Simulation summary

r2SCAN run on SrCu₂O₂ (No. 141), +0.75% uniaxial deformation along [110] finished: calculated minimum direct band gap = 2.123 eV; vs experimental value: unstrained SrCu2O2 (tetragonal, I41/amd): band gap = 3.3 eV (direct)